## gas-phase dissociative electron attachment e⁻ + AlH2(OEt) → AlH2 + OEt⁻
PBE0-D3(BJ)//ωB97X-D3(BJ) results
remark: not checked against measurements
thermodynamic threshold (T = 0 K): 3.16 eV

## wurtzite ZnO in P6_3mc, #186, defect pair of a substitutional aluminum impurity at the zinc site and a zinc vacancy defect, charge +1, spin 1, about Cs symmetry, nucleus: Zn with 4 O at 1.93 to 2.01 Å, 2.01 Å from the atom with the most spin, mean of 2 alike
r²SCAN on HSE06 geometries results
remark: the isotropic part lacks core polarization
isotropic hyperfine coupling constant of ⁶⁷Zn: -9.91 MHz
⁶⁷Zn anisotropic hyperfine constant b (A∥ = a + 2b): 1.30 MHz

## As dangling bond (back-bonded to two Ga and one Al) near the Al2O3/As-terminated GaAs(001) interface, bottom As-terminated (001) GaAs/Al2O3 interface #2, site 1.0 Å into GaAs
HISS results
remark: one site in one model; the same calculation in HSE06 failed its lab check on Si and SiC
ε(+1/-1) − E_VBM, GaAs: 1.26 eV

## the gas-phase reaction [Mg(SiMe3)2]2 → 2 Mg(SiMe3)2
a collision-limit estimate on r²SCAN-D4//PBE0-D3(BJ) results
remark: not checked against measurements
upper bound on log10(k∞/s⁻¹) at 200 °C: 9.6
upper bound on log10(k∞/s⁻¹) at 300 °C: 11.4
upper bound on log10(k∞/s⁻¹) at 400 °C: 12.6

## *CNH → *CN + *H on the Al/Ir-terminated IrAl(110) facet
rev-vdW-DF2 results
remark: this method missed its lab check
activation energy from the adsorbed reactant: 0.95 eV

## reaction Ir(acac)(CO)2* + H* → Ir(CO)2* + Hacac* on Ir(111), Hacac: acetylacetone (enol), acac: acetylacetonate
optB88-vdW//rev-vdW-DF2 results
remark: the same calculation in rev-vdW-DF2 missed its lab check; the saddle is only one stage's, and another may be higher; DFT didn't follow the whole path; the saddle is mainly another motion than the bond's breaking
activation barrier with respect to the separately adsorbed reactants: 1.74 eV

## bare TiN(100), reaction Zr(NMe2)4 → C8H23N4Zr* + H* (by C-H scission, on the surface's metal atoms; Zr(NMe2)4 = tetrakis(dimethylamido)zirconium) at a full inhibitor layer of butanethiol (bound by BuSH → C4H9S* + ½ H2; 5.6 per nm²), 1.78 nm² cell, gas at 10 Pa
transition-state theory on r²SCAN+rVV10 results
remark: not checked against measurements; from a constrained structure, not a true saddle; the inhibitors move aside, over an unknown barrier; the reference layer relaxed to a lower form; with estimated vibrations
Arrhenius parameter E_a for the rate constant from the adsorbed state at 250 °C: 4.61 eV
log₁₀ of the Arrhenius prefactor for the surface reaction starting from the adsorbed state, in s⁻¹, at 250 °C: 7.4
base-10 logarithm of the unimolecular rate constant from the adsorbed state in s⁻¹ at 250 °C: -37.0
log10 γ (γ = reaction probability per collision) at 250 °C: -51.7

## the gas-phase dissociation BCl2(NH2) → BCl2 + NH2
PBE0-D3(BJ)//ωB97X-D3(BJ) results
remark: not checked against measurements
dissociation energy at 0 K: 5.65 eV

## α-quartz SiO2, substitutional phosphorus impurity at the oxygen site, spin magnetic moments of 1 and 0 μB in charge states +4 and +3, respectively, metastable in charge state +4
HSE06 results
remark: it has rearranged away from the named sites; one charge is never the lowest (negative U); an unsure charge correction
(3+/4+) thermodynamic transition level above the valence band edge: 0.61 eV
(3+/4+) thermodynamic transition level below the conduction band edge: 7.21 eV

## threefold-coordinated Si atom with one dangling bond and three O neighbours, near the interface between SiO2 and Si0.75Ge0.25(001) strained to the Si lattice, 3.6 Å into the amorphous SiO2 from interface 2, total charge 0, reaction: Si• + H2 → Si-H + H
HSE06 results
remark: one path at one site in one model; the products have a lower arrangement; this method missed its lab check
reverse activation energy: 0.16 eV
energy difference between final and initial states, E_f − E_i: 0.31 eV

## V_OH defect (one H inside an O vacancy) in a-In-Ga-Zn-O with In:Ga:Zn = 2:1:2, average over sites
HSE06 (relaxed in HSE06) results
remark: a learned potential made the glass; not checked against measurements
H incorporation energy per atom in the vacancy, referenced to H2 gas, charge 0 when empty and +1 when filled, Fermi level at the CBM (negative is favorable): -0.51 eV
H incorporation energy per atom in the vacancy, referenced to H2 gas, charge +2 when empty and +1 when filled, Fermi level at the CBM (negative is favorable): -0.60 eV

## hexagonal GaN, defect pair of a substitutional cadmium impurity at the gallium site and a nitrogen vacancy defect, total magnetization (μB): 1 for q = +1, 0 for q = 0
HSE06 + one-dimensional multiphonon theory results
remark: one charge is never the lowest (negative U); other routes probably dominate; such values missed their lab check badly, and real capture can be far faster
direct MPE electron capture cross section at 300 K (initial charge +1): 3.4e-22 cm²
direct MPE electron capture cross section at 150 K (initial charge +1): 2.6e-24 cm²
direct MPE electron capture cross section at 450 K (initial charge +1): 1.6e-20 cm²
C_n (300 K, direct multiphonon capture, defect charge q = +1 before capture): 8.8e-15 cm³/s
apparent activation energy for thermally activated electron capture, from σ_n(T) near 300 K, capture at charge +1: 0.23 eV

## Cu in Fm-3m, #225, Li substituting for Cu at the unstable stacking fault for 1/2[1-10] slip on (110)
RPBE on r²SCAN geometries results
remark: not checked against measurements
segregation energy at the site closest to the fault plane (negative = bound): -0.134 eV

## nickel replacing aluminum at a Σ5 (310)[001] symmetrical tilt boundary in CsCl-structured NiAl, GB solute coverage = 3.86 atoms nm⁻²
r2SCAN results
minimum Ni-Al distance: 2.29 angstrom
nearest-neighbor Ni-Ni distance (shortest): 2.43 angstrom
Bader-analysis charge state of the nickel solute (negative = electrons gained): -0.58 e
grain boundary expansion relative to the clean boundary, measured along the boundary normal: -0.13 angstrom

## t-ZrO2, potassium in an interstitial position
DD-RSH-CAM results
remark: this charge state isn't settled
d_NN(K–O) at q = -1: 2.35 angstrom

## pseudomorphic Ti on bare cubic TaN(100)
rev-vdW-DF2 results
remark: the same calculation in r2SCAN+rVV10 missed its lab check on wetting; depends on the slab's thickness, as the crystal is unstable; a soft, vacancy-free slab, unlike the real crystal; the slab's layers can slide, which moves energies by 0.2 eV
ΔE_f (ML 1) per atom vs. unstrained bulk metal, negative for wetting: -0.29 eV
layer 2 addition energy per atom, relative to the equilibrium bulk metal: -0.18 eV
γ(1 ML/substrate) − γ(bare substrate), with μ_metal = E_bulk: -0.49 J m-2
binding energy per atom of the first monolayer relative to free atoms (positive = bound): 5.68 eV

## HfCo3B2 in P6/mmm, #191, after r2SCAN structural relaxation
r²SCAN + spin-orbit coupling results
remark: the lattice has imaginary phonons at 295 K in one or more functionals
resistivity–mean free path product for transport along a, constant-λ approximation: 23.6 ×10⁻¹⁶ Ω m²
ρ₀λ product along c (constant mean free path approximation): 6.02 ×10⁻¹⁶ Ω m²
product of bulk resistivity and electron mean free path ρ_0λ (constant λ, conductivity averaged over directions): 12.0 ×10⁻¹⁶ Ω m²

## gas-phase reaction AlClF2 → AlF2 + Cl
ωB97M(2)//PBE0-D3(BJ) results
remark: not checked against measurements
reaction enthalpy at 298 K: 477.9 kJ/mol

## a-Ga2O3, O atom (bonded to 3 Ga at 1.86 to 1.95 Å) (the 3rd highest in coupling of 3 such), quenched, defect-free, sample ID 1
r2SCAN results
remark: such values missed their lab check; a learned potential made the glass
C_Q(¹⁷O): 4.98 MHz
electric field gradient asymmetry parameter: 0.73

## gas-phase reaction GaCl2(NHMe) → GaHCl2 + HN=CH2
transition-state theory on ωB97M(2)//PBE0-D3(BJ) results
remark: not checked against measurements
lg(k∞/s⁻¹) at T = 200 °C: -8.3
lg(k∞/s⁻¹) at T = 300 °C: -4.6
lg(k∞/s⁻¹) at T = 400 °C: -2.0

## the gas-phase ion-pair formation e⁻ + Ni(EtCp)2 → Ni(EtCp)⁺ + EtCp⁻ + e⁻
ωB97M-V//ωB97X-D3(BJ) results
remark: not checked against measurements; a ground state's spin is unsure
thermodynamic threshold (T = 0 K): 8.46 eV

## reaction N2* → 2 N* on Sc/Si-terminated ScSi(010) (axes c < a < b)
harmonic transition-state theory on optB88-vdW//rev-vdW-DF2 results
remark: the same calculation in rev-vdW-DF2 missed its lab check on barriers; a lower minimum than the products' lies just after the saddle; an earlier saddle may be higher; no saddle was found on the path
log10 of the reverse rate constant in s⁻¹ at 300 °C, per site at unit coverages: 3.0

## aqueous Si–O hydrolysis (cluster: Si(OH)3-OSi(OH)3, model for: SiO2, reagent: H2O, assisting species: H3PO4), associative pathway, 3 additional explicit waters, etchant concentration 1 mol/L
ωB97M-V/SMD//B3LYP-D4 results
remark: this method missed its lab check; a lower path may exist
ΔE‡_elec(gas) contribution to ΔG‡ (25 °C): -34.6 kJ/mol
implicit-solvent correction to the activation free energy at 25 °C: 55.1 kJ/mol
ZPE part of the Gibbs barrier (25 °C): 6.6 kJ/mol
thermal enthalpy component of the free energy barrier at 25 °C: -5.7 kJ/mol
−TΔS contribution to ΔG‡ at 25 °C: 69.5 kJ/mol

## gaseous CrCp, name: (cyclopentadienyl)chromium
B2GP-PLYP-D3(BJ)//ωB97X-D3(BJ) results
remark: not checked against measurements
EA_v: 0.78 eV
adiabatic electron affinity (AEA): 0.87 eV
vertical detachment energy of the anion: 0.97 eV

## amorphous indium-gallium oxide (1:5 In:Ga), Ga atom (neighbours O at 1.83, 1.83, 1.88 and 1.98 Å; nearest metal Ga at 2.81 Å; 2.06 Å from the defect) at an O vacancy (charge +1; the missing O was bonded to 1 In and 2 Ga; nearest metals Ga at 2.1 Å, In at 2.1 Å, Ga at 2.6 Å, Ga at 2.9 Å and Ga at 3.4 Å)
LAK on r²SCAN geometries results
remark: not checked against measurements; a learned potential made the glass; it may ionize in a larger cell; the isotropic part lacks core polarization; this form is never the stable one in HSE06
⁶⁹Ga isotropic hyperfine coupling constant: 386 MHz
principal value of A(⁶⁹Ga) with the smallest magnitude: 373 MHz
intermediate-magnitude ⁶⁹Ga A-tensor principal component: 375 MHz
⁶⁹Ga hyperfine principal value (largest in magnitude): 411 MHz

## Si(110), with one H on each top Si atom versus amorphous SiO2 with 4.1 OH per nm², initial uptake of SnCl4 with no inhibitor, precursor partial pressure 10 Pa
transition-state theory on rev-vdW-DF2//r²SCAN+rVV10 (no better than guessing on published processes) results
remark: this method missed its lab check on sticking probabilities; first steps on ideal surfaces, not a film's selectivity; one patch of a glass that a learned potential made; the limits are for a further step that takes 1 s or no time; the slab has a lower form; this approach missed its lab check on selectivity; uptake on SiO2 may be too low
lower limit of log10 of the uptake rate on H-terminated Si(110) over that on SiO2 (250 °C): -12.0
lower limit of log10 of the uptake rate on H-terminated Si(110) over that on SiO2 (400 °C): -9.2
lower limit of log10 of the uptake rate on H-terminated Si(110) over that on SiO2 (550 °C): -7.4
upper limit of log10 of the uptake rate on H-terminated Si(110) over that on SiO2 (250 °C): -7.8
upper limit of log10 of the uptake rate on H-terminated Si(110) over that on SiO2 (400 °C): -5.9
upper limit of log10 of the uptake rate on H-terminated Si(110) over that on SiO2 (550 °C): -4.7

## Rh2Si in Pnma, 0.2 at.% excess Rh
r²SCAN + transition-state theory with r²SCAN vibrations results
remark: this method missed its lab check on diffusion in compounds; a lower path may exist
Arrhenius activation energy of the a-axis mass-transport diffusion coefficient of complete formula units (not a tracer coefficient) at 300 °C: 3.36 eV
log10 of the mass-transport (not tracer) diffusion coefficient of whole formula units in cm²/s at 100 °C along the a axis: -45.3
log10 of the mass-transport (not tracer) diffusion coefficient of whole formula units in cm²/s at 300 °C along the a axis: -29.8
log10 of the mass-transport (not tracer) diffusion coefficient of whole formula units in cm²/s at 400 °C along the a axis: -25.5
D_0,a(formula unit), net transport, not tracer: 0.6 cm²/s
ΔV* for diffusion of whole formula units ∥ a (net transport, not tracer): 1.02 atomic volumes

## reaction TaF5* + Si* → TaF4* + SiF* on Si-terminated TaSi2(10-12)
harmonic transition-state theory on optB88-vdW//rev-vdW-DF2 results
remark: the same calculation in rev-vdW-DF2 missed its lab check on barriers
log10 of the forward reaction rate per site in s⁻¹ at unit coverages and 200 °C: 4.9
log10 of the forward reaction rate per site in s⁻¹ at unit coverages and 300 °C: 6.2
log10 of the forward reaction rate per site in s⁻¹ at unit coverages and 400 °C: 7.2
log10 of the reverse rate constant in s⁻¹ at 300 °C, per site at unit coverages: 3.0

## isolated neutral S–Ag diatomic system, lowest state identified, spin-unrestricted SCF
scalar-relativistic r²SCAN results
S² expectation value at an internuclear distance of 0.25 Å: 0.75
S² expectation value at an internuclear distance of 0.3 Å: 3.77
S² expectation value at an internuclear distance of 0.35 Å: 0.75
S² expectation value at an internuclear distance of 0.4 Å: 0.75
S² expectation value at an internuclear distance of 0.45 Å: 0.75
S² expectation value at an internuclear distance of 0.5 Å: 0.75

## the gas-phase reaction PH3 → PH2 + H
CCSD(T)//PBE0-D3(BJ) results
ΔH_diss(298 K) of the bond: 342.1 kJ/mol

## a-InGaZnO (In:Ga:Zn = 1:1:2), Ga atom (neighbours O at 1.81, 1.83 and 1.89 Å; nearest metal Zn at 2.72 Å; 2.3 Å from the defect) with the most spin in its sphere at an O vacancy (charge +1; the missing O was bonded to 1 In, 1 Ga and 2 Zn; nearest metals Zn at 2.2 Å, Ga at 2.3 Å, In at 2.5 Å, Zn at 2.7 Å and Zn at 2.9 Å)
LAK on r²SCAN geometries results
remark: not checked against measurements; a learned potential made the glass; the isotropic part lacks core polarization; this form is never the stable one in HSE06
⁶⁹Ga isotropic hyperfine coupling constant: 1655 MHz
principal value of A(⁶⁹Ga) with the smallest magnitude: 1586 MHz
intermediate-magnitude ⁶⁹Ga A-tensor principal component: 1587 MHz
⁶⁹Ga hyperfine principal value (largest in magnitude): 1793 MHz

## isolated neutral P–Sr diatomic system, energies in the center-of-mass system, classical scattering by the repulsive branch of the lowest state identified
scalar-relativistic ωB97M-V results
remark: not checked against measurements
transport cross-section σ_tr at E = 100 eV: 4.03 Å²
transport cross-section σ_tr at E = 300 eV: 2.35 Å²
transport cross-section σ_tr at E = 1000 eV: 1.11 Å²
transport cross-section σ_tr at E = 3000 eV: 0.521 Å²